First-principles data

Pb3ZnS2Te2 (No. 156) was studied in DFT (LDA), where its calculated minimum direct band gap equals 1.199 eV. Within r²SCAN+D3(BJ), carbon ditelluride (No. 136) is found to have a mean atomic volume of 36.4 A^3/atom. Ga5H9 (No. 107) (external pressure of 2 GPa) was studied in r²SCAN+D3(BJ), where its mean atomic volume equals 13.4 A^3/atom. CoPtSi2 (Pmc21) was studied in SevenNet-l3i5 (machine-learned potential), where its bulk modulus equals 168 GPa.